DFT results

## monoclinic RbLiYCl₅ (space group #15)
r2SCAN+rVV10 results
volume: 29.1 Å³ per atom